crystal & functional & remark & result & expt. \\
\hline
CdTe/Zn$_{0.1875}$Cd$_{0.0625}$Mg$_{0.75}$Te heterojunction, coherently strained to (001)-oriented CdTe & HSE06 + SOC & - & conduction band offset (Zn$_{0.1875}$Cd$_{0.0625}$Mg$_{0.75}$Te relative to CdTe) 0.758 eV; valence band offset (CdTe relative to Zn$_{0.1875}$Cd$_{0.0625}$Mg$_{0.75}$Te) 0.436 eV; computed energy gap of CdTe 1.27 eV; computed energy gap of Zn$_{0.1875}$Cd$_{0.0625}$Mg$_{0.75}$Te 2.46 eV & - \\
InAs/In$_{0.5}$Al$_{0.5}$As$_{0.75}$Sb$_{0.25}$ heterojunction, coherently strained to (001)-oriented InAs$_{0.625}$P$_{0.375}$ & HSE06 + SOC & - & conduction band offset (In$_{0.5}$Al$_{0.5}$As$_{0.75}$Sb$_{0.25}$ relative to InAs) 0.709 eV; valence band offset (InAs relative to In$_{0.5}$Al$_{0.5}$As$_{0.75}$Sb$_{0.25}$) 0.0400 eV; computed energy gap of InAs 0.312 eV; computed energy gap of In$_{0.5}$Al$_{0.5}$As$_{0.75}$Sb$_{0.25}$ 1.06 eV & - \\
In0.1875Ga0.8125As0.3125Sb0.6875/Al0.75Ga0.25Sb on InAs(001) & HSE06 + SOC & - & conduction band offset (Al$_{0.75}$Ga$_{0.25}$Sb relative to In$_{0.1875}$Ga$_{0.8125}$As$_{0.3125}$Sb$_{0.6875}$) 0.752 eV; valence band offset (In$_{0.1875}$Ga$_{0.8125}$As$_{0.3125}$Sb$_{0.6875}$ relative to Al$_{0.75}$Ga$_{0.25}$Sb) 0.221 eV; computed energy gap of In$_{0.1875}$Ga$_{0.8125}$As$_{0.3125}$Sb$_{0.6875}$ 0.340 eV; computed energy gap of Al$_{0.75}$Ga$_{0.25}$Sb 1.31 eV & - \\
In0.3125Al0.6875As0.375Sb0.625/In0.375Al0.625As0.4375Sb0.5625 on InP(001) & HSE06 + SOC & - & conduction band offset (In$_{0.375}$Al$_{0.625}$As$_{0.4375}$Sb$_{0.5625}$ relative to In$_{0.3125}$Al$_{0.6875}$As$_{0.375}$Sb$_{0.625}$) -0.0272 eV; valence band offset (In$_{0.3125}$Al$_{0.6875}$As$_{0.375}$Sb$_{0.625}$ relative to In$_{0.375}$Al$_{0.625}$As$_{0.4375}$Sb$_{0.5625}$) 0.0976 eV; computed energy gap of In$_{0.3125}$Al$_{0.6875}$As$_{0.375}$Sb$_{0.625}$ 1.17 eV; computed energy gap of In$_{0.375}$Al$_{0.625}$As$_{0.4375}$Sb$_{0.5625}$ 1.24 eV & - \\
In0.3125Ga0.6875As0.4375P0.5625/In0.4375Al0.5625P on GaAs(001) & HSE06 + SOC & - & conduction band offset (In$_{0.4375}$Al$_{0.5625}$P relative to In$_{0.3125}$Ga$_{0.6875}$As$_{0.4375}$P$_{0.5625}$) 0.0565 eV; valence band offset (In$_{0.3125}$Ga$_{0.6875}$As$_{0.4375}$P$_{0.5625}$ relative to In$_{0.4375}$Al$_{0.5625}$P) 0.578 eV; computed energy gap of In$_{0.3125}$Ga$_{0.6875}$As$_{0.4375}$P$_{0.5625}$ 1.54 eV; computed energy gap of In$_{0.4375}$Al$_{0.5625}$P 2.18 eV & - \\
Hg0.4375Zn0.5625Te/Cd0.75Mg0.25Te on CdTe(001) & HSE06 + SOC & - & conduction band offset (Cd$_{0.75}$Mg$_{0.25}$Te relative to Hg$_{0.4375}$Zn$_{0.5625}$Te) 0.545 eV; valence band offset (Hg$_{0.4375}$Zn$_{0.5625}$Te relative to Cd$_{0.75}$Mg$_{0.25}$Te) 0.494 eV; computed energy gap of Hg$_{0.4375}$Zn$_{0.5625}$Te 0.604 eV; computed energy gap of Cd$_{0.75}$Mg$_{0.25}$Te 1.64 eV & - \\
Zn$_{x}$Cd$_{1-x}$Se (x = 0.5)/Zn$_{0.25}$Cd$_{0.125}$Mg$_{0.625}$Se heterojunction, coherently strained to (001)-oriented InP & HSE06 + SOC & - & conduction band offset (Zn$_{0.25}$Cd$_{0.125}$Mg$_{0.625}$Se relative to Zn$_{0.5}$Cd$_{0.5}$Se) 0.592 eV; valence band offset (Zn$_{0.5}$Cd$_{0.5}$Se relative to Zn$_{0.25}$Cd$_{0.125}$Mg$_{0.625}$Se) 0.474 eV; computed energy gap of Zn$_{0.5}$Cd$_{0.5}$Se 1.75 eV; computed energy gap of Zn$_{0.25}$Cd$_{0.125}$Mg$_{0.625}$Se 2.82 eV & - \\
In$_{0.75}$Ga$_{0.25}$As$_{0.5625}$P$_{0.4375}$/In$_{0.25}$Al$_{0.6875}$Ga$_{0.0625}$As heterojunction, coherently strained to (001)-oriented InP & HSE06 + SOC & - & conduction band offset (In$_{0.25}$Al$_{0.6875}$Ga$_{0.0625}$As relative to In$_{0.75}$Ga$_{0.25}$As$_{0.5625}$P$_{0.4375}$) 0.690 eV; valence band offset (In$_{0.75}$Ga$_{0.25}$As$_{0.5625}$P$_{0.4375}$ relative to In$_{0.25}$Al$_{0.6875}$Ga$_{0.0625}$As) 0.116 eV; computed energy gap of In$_{0.75}$Ga$_{0.25}$As$_{0.5625}$P$_{0.4375}$ 0.894 eV; computed energy gap of In$_{0.25}$Al$_{0.6875}$Ga$_{0.0625}$As 1.70 eV & - \\
ZnTe/MgSe0.75Te0.25 on Zn0.5625Cd0.4375Se(001) & HSE06 + SOC & - & conduction band offset (MgSe$_{0.75}$Te$_{0.25}$ relative to ZnTe) -0.468 eV; valence band offset (ZnTe relative to MgSe$_{0.75}$Te$_{0.25}$) 1.25 eV; computed energy gap of ZnTe 2.02 eV; computed energy gap of MgSe$_{0.75}$Te$_{0.25}$ 2.80 eV & - \\
InP/Ge heterojunction, coherently strained to (110)-oriented In$_{0.6875}$Ga$_{0.3125}$P & HSE06 + SOC & this method failed a lab check: barrier for electrons & conduction band offset (Ge relative to InP) -0.159 eV & the interface of Ge with InP: conduction band offset = 0.04 eV (in size, (110) face, amorphous Ge overlayer, photoemission) \\
Hg$_{x}$Zn$_{1-x}$Te (x = 0.0625)/MgS heterojunction, coherently strained to (001)-oriented CdS$_{0.965}$Se$_{0.035}$ & HSE06 + SOC & - & conduction band offset (MgS relative to Hg$_{0.0625}$Zn$_{0.9375}$Te) -0.0194 eV; valence band offset (Hg$_{0.0625}$Zn$_{0.9375}$Te relative to MgS) 2.50 eV; computed energy gap of Hg$_{0.0625}$Zn$_{0.9375}$Te 1.81 eV; computed energy gap of MgS 4.29 eV & - \\
In$_{0.4375}$Ga$_{0.5625}$As$_{0.1875}$P$_{0.8125}$/In$_{0.125}$Al$_{0.875}$As$_{0.125}$P$_{0.875}$ heterojunction, coherently strained to (001)-oriented GaAs & HSE06 + SOC & - & conduction band offset (In$_{0.125}$Al$_{0.875}$As$_{0.125}$P$_{0.875}$ relative to In$_{0.4375}$Ga$_{0.5625}$As$_{0.1875}$P$_{0.8125}$) -0.234 eV; valence band offset (In$_{0.4375}$Ga$_{0.5625}$As$_{0.1875}$P$_{0.8125}$ relative to In$_{0.125}$Al$_{0.875}$As$_{0.125}$P$_{0.875}$) 0.427 eV; computed energy gap of In$_{0.4375}$Ga$_{0.5625}$As$_{0.1875}$P$_{0.8125}$ 1.74 eV; computed energy gap of In$_{0.125}$Al$_{0.875}$As$_{0.125}$P$_{0.875}$ 1.93 eV & - \\